DFT-r2SCAN run on AgZnAl2 (C2/m) finished: electron occupation of the 4d subshell per silver atom = 9.8, Ag 4d-band center vs. EF (occupied states) = -5.86 eV, electron occupation of the 3d subshell per zinc atom = 9.9, Zn 3d-band center vs. EF (occupied states) = -7.97 eV, electron occupation of the 3p subshell per aluminum atom = 2.5, Al 3p-band center vs. EF (occupied states) = -4.22 eV
r²SCAN+rVV10 run on La3SrBa4Te8 (R-3m, No. 166) finished: electron occupation of the 5p subshell per barium atom = 6.0, Ba 5p-band center vs. EF (occupied states) = -14.65 eV, electron occupation of the 5d subshell per lanthanum atom = 2.1, electron occupation of the 4f subshell per lanthanum atom = 0.2, La 4f-band center vs. EF (occupied states) = -2.60 eV, electron occupation of the 5s subshell per tellurium atom = 1.7
DFT-r2SCAN run on Ag8Mg2Sc (C2/m, No. 12) finished: electron occupation of the 3d subshell per scandium atom = 1.9, Sc 3d-band center vs. EF (occupied states) = -2.19 eV, electron occupation of the 4d subshell per silver atom = 9.8, Ag 4d-band center vs. EF (occupied states) = -5.17 eV
DFT-r2SCAN run on Sr3Ni6Si2P4 (Immm) finished: electron occupation of the 3d subshell per nickel atom = 8.9, Ni 3d-band center vs. EF (occupied states) = -2.44 eV, electron occupation of the 3p subshell per silicon atom = 3.3, Si 3p-band center vs. EF (occupied states) = -3.55 eV, electron occupation of the 3p subshell per phosphorus atom = 4.1, P 3p-band center vs. EF (occupied states) = -4.01 eV
DFT-r2SCAN run on Fe2LiKP2 (P4mm, No. 99) finished: electron occupation of the 3p subshell per potassium atom = 6.0, K 3p-band center vs. EF (occupied states) = -15.32 eV, electron occupation of the 3d subshell per iron atom = 6.8, Fe 3d-band center vs. EF (occupied states) = -2.89 eV, electron occupation of the 3p subshell per phosphorus atom = 4.3, P 3p-band center vs. EF (occupied states) = -3.68 eV
DFT-r2SCAN run on ReCs3F8 (P63mc, No. 186) finished: electron occupation of the 5p subshell per cesium atom = 5.9, centroid of the occupied Cs 5p PDOS (E_VBM = 0) = -6.76 eV, electron occupation of the 5d subshell per rhenium atom = 4.0, centroid of the occupied Re 5d PDOS (E_VBM = 0) = -4.82 eV, electron occupation of the 2p subshell per fluorine atom = 5.6, centroid of the occupied F 2p PDOS (E_VBM = 0) = -4.31 eV
DFT-r2SCAN run on Ni8AlGe2 (Immm) finished: electron occupation of the 4p subshell per germanium atom = 3.2, Ge 4p-band center vs. EF (occupied states) = -4.57 eV
r²SCAN+U run on Sr2InMoO6 (P21/c) finished: electron occupation of the 2p subshell per oxygen atom = 5.1, centroid of the occupied O 2p PDOS (E_VBM = 0) = -3.56 eV
DFT-r2SCAN run on CrFeGaC (P-3m1) finished: electron occupation of the 3d subshell per chromium atom = 5.0, Cr 3d-band center vs. EF (occupied states) = -2.59 eV, electron occupation of the 3d subshell per iron atom = 6.7, Fe 3d-band center vs. EF (occupied states) = -2.62 eV, electron occupation of the 4s subshell per gallium atom = 1.2, Ga 4s-band center vs. EF (occupied states) = -6.59 eV
DFT-r2SCAN run on titanite-type AlCaSiO4F finished: electron occupation of the 2p subshell per fluorine atom = 5.7, centroid of the occupied F 2p PDOS (E_VBM = 0) = -5.25 eV
DFT-r2SCAN run on Zr6AsSe2 (Pnnm) finished: electron occupation of the 4d subshell per zirconium atom = 3.2, Zr 4d-band center vs. EF (occupied states) = -1.86 eV, electron occupation of the 4s subshell per arsenic atom = 1.5, As 4s-band center vs. EF (occupied states) = -11.92 eV, electron occupation of the 4p subshell per arsenic atom = 3.7, As 4p-band center vs. EF (occupied states) = -4.06 eV
DFT-r2SCAN run on NiY4Se2S (P2/m, No. 10) finished: electron occupation of the 3p subshell per sulfur atom = 4.7, S 3p-band center vs. EF (occupied states) = -5.09 eV
DFT-r2SCAN run on CaLa14Sc (P4/mmm) finished: electron occupation of the 5d subshell per lanthanum atom = 2.3, La 5d-band center vs. EF (occupied states) = -0.90 eV, electron occupation of the 4f subshell per lanthanum atom = 0.1, La 4f-band center vs. EF (occupied states) = -0.60 eV, electron occupation of the 3d subshell per scandium atom = 1.5, Sc 3d-band center vs. EF (occupied states) = -0.66 eV
r²SCAN+rVV10 run on BeB2H6 (Ibam, No. 72) finished: electron occupation of the 2p subshell per boron atom = 2.7, centroid of the occupied B 2p PDOS (E_VBM = 0) = -2.15 eV, electron occupation of the 1s subshell per hydrogen atom = 0.9, centroid of the occupied H 1s PDOS (E_VBM = 0) = -3.31 eV
r²SCAN+rVV10 run on Sr4Ge2Bi5 (P2/m, No. 10) finished: electron occupation of the 4s subshell per germanium atom = 1.6, Ge 4s-band center vs. EF (occupied states) = -8.30 eV, electron occupation of the 4p subshell per germanium atom = 3.3, Ge 4p-band center vs. EF (occupied states) = -2.42 eV, electron occupation of the 6s subshell per bismuth atom = 1.9, Bi 6s-band center vs. EF (occupied states) = -10.78 eV
DFT-r2SCAN run on Sr5Au2In (I4/mcm) finished: electron occupation of the 5d subshell per gold atom = 9.9, Au 5d-band center vs. EF (occupied states) = -4.82 eV, electron occupation of the 5s subshell per indium atom = 1.7, In 5s-band center vs. EF (occupied states) = -5.20 eV, electron occupation of the 5p subshell per indium atom = 3.5, In 5p-band center vs. EF (occupied states) = -1.06 eV
DFT-r2SCAN run on Mg2TlIn (R-3m) finished: electron occupation of the 5p subshell per indium atom = 2.6, In 5p-band center vs. EF (occupied states) = -2.77 eV
DFT-r2SCAN run on MgPd7Pt4 (P-1) finished: electron occupation of the 4d subshell per palladium atom = 9.3, Pd 4d-band center vs. EF (occupied states) = -2.69 eV, electron occupation of the 5d subshell per platinum atom = 9.0, Pt 5d-band center vs. EF (occupied states) = -3.10 eV
DFT-r2SCAN run on La2Ag2O2TeSe (P4mm) finished: electron occupation of the 2p subshell per oxygen atom = 4.7, centroid of the occupied O 2p PDOS (E_VBM = 0) = -3.42 eV, electron occupation of the 5s subshell per tellurium atom = 1.8, centroid of the occupied Te 5s PDOS (E_VBM = 0) = -10.96 eV, electron occupation of the 5p subshell per tellurium atom = 4.7, centroid of the occupied Te 5p PDOS (E_VBM = 0) = -2.27 eV
DFT-r2SCAN run on Sn7Ga2Ba3 (P2/m, No. 10) finished: electron occupation of the 5p subshell per barium atom = 6.0, Ba 5p-band center vs. EF (occupied states) = -14.03 eV, electron occupation of the 4s subshell per gallium atom = 1.2, Ga 4s-band center vs. EF (occupied states) = -6.90 eV, electron occupation of the 4p subshell per gallium atom = 2.3, Ga 4p-band center vs. EF (occupied states) = -3.92 eV
DFT-r2SCAN run on BaBi4Ti4O15 (I4/mmm) finished: electron occupation of the 5p subshell per barium atom = 5.9, centroid of the occupied Ba 5p PDOS (E_VBM = 0) = -10.06 eV, electron occupation of the 6s subshell per bismuth atom = 1.8, centroid of the occupied Bi 6s PDOS (E_VBM = 0) = -9.14 eV, electron occupation of the 6p subshell per bismuth atom = 1.3, centroid of the occupied Bi 6p PDOS (E_VBM = 0) = -4.15 eV
DFT-r2SCAN run on GaFeSc (Amm2, No. 38) finished: electron occupation of the 4p subshell per gallium atom = 2.6, Ga 4p-band center vs. EF (occupied states) = -3.18 eV
r²SCAN+U+rVV10 run on CuTl2Cl2F2 (Cmce, No. 64) finished: electron occupation of the 6s subshell per thallium atom = 1.9, centroid of the occupied Tl 6s PDOS (E_VBM = 0) = -2.84 eV, electron occupation of the 6p subshell per thallium atom = 0.6, centroid of the occupied Tl 6p PDOS (E_VBM = 0) = -3.09 eV, electron occupation of the 3d subshell per copper atom = 9.2, centroid of the occupied Cu 3d PDOS (E_VBM = 0) = -4.00 eV
r²SCAN+U run on FeLuCsO3 (Cmcm, No. 63) finished: electron occupation of the 3d subshell per iron atom = 6.2, centroid of the occupied Fe 3d PDOS (E_VBM = 0) = -4.18 eV, electron occupation of the 2p subshell per oxygen atom = 5.1, centroid of the occupied O 2p PDOS (E_VBM = 0) = -3.57 eV
DFT-r2SCAN run on ScLa3Ge2 (Immm, No. 71) finished: electron occupation of the 5d subshell per lanthanum atom = 2.2, La 5d-band center vs. EF (occupied states) = -1.56 eV, electron occupation of the 4f subshell per lanthanum atom = 0.1, La 4f-band center vs. EF (occupied states) = -1.10 eV, electron occupation of the 3d subshell per scandium atom = 1.7, Sc 3d-band center vs. EF (occupied states) = -1.22 eV
DFT-r2SCAN run on HfTiPd2Sn2 (Pm) finished: electron occupation of the 5d subshell per hafnium atom = 2.9, centroid of the occupied Hf 5d PDOS (E_VBM = 0) = -2.35 eV, electron occupation of the 3d subshell per titanium atom = 2.7, centroid of the occupied Ti 3d PDOS (E_VBM = 0) = -1.56 eV, electron occupation of the 4d subshell per palladium atom = 9.2, centroid of the occupied Pd 4d PDOS (E_VBM = 0) = -4.07 eV
r²SCAN+U run on URb2Cl6 (C2/m, No. 12) finished: electron occupation of the 4p subshell per rubidium atom = 6.0, centroid of the occupied Rb 4p PDOS (E_VBM = 0) = -10.08 eV, electron occupation of the 6d subshell per uranium atom = 2.2, electron occupation of the 5f subshell per uranium atom = 2.8, centroid of the occupied U 5f PDOS (E_VBM = 0) = -0.84 eV, electron occupation of the 3p subshell per chlorine atom = 5.4
r²SCAN+rVV10 run on C14H19NO (C2, No. 5) finished: electron occupation of the 2p subshell per carbon atom = 2.9, centroid of the occupied C 2p PDOS (E_VBM = 0) = -4.40 eV, electron occupation of the 1s subshell per hydrogen atom = 0.7, centroid of the occupied H 1s PDOS (E_VBM = 0) = -5.16 eV, electron occupation of the 2p subshell per oxygen atom = 4.7, centroid of the occupied O 2p PDOS (E_VBM = 0) = -2.50 eV
DFT-r2SCAN run on NiNb2Si2 (C2/m, No. 12) finished: electron occupation of the 4d subshell per niobium atom = 4.4, Nb 4d-band center vs. EF (occupied states) = -2.78 eV, electron occupation of the 3d subshell per nickel atom = 8.9, Ni 3d-band center vs. EF (occupied states) = -2.82 eV, electron occupation of the 3p subshell per silicon atom = 2.9, Si 3p-band center vs. EF (occupied states) = -4.31 eV
DFT-r2SCAN run on AgAu4Bi (F-43m) finished: electron occupation of the 6p subshell per bismuth atom = 3.3, Bi 6p-band center vs. EF (occupied states) = -3.16 eV
DFT-r2SCAN run on Sc5CSe5 (C2/m) finished: electron occupation of the 3d subshell per scandium atom = 1.7, electron occupation of the 2p subshell per carbon atom = 3.5, C 2p-band center vs. EF (occupied states) = -2.46 eV, electron occupation of the 4p subshell per selenium atom = 4.7, Se 4p-band center vs. EF (occupied states) = -3.96 eV
DFT-r2SCAN run on Fe2Nd2O3Se2 (I4/mmm, No. 139) finished: electron occupation of the 4p subshell per selenium atom = 4.9, centroid of the occupied Se 4p PDOS (E_VBM = 0) = -3.17 eV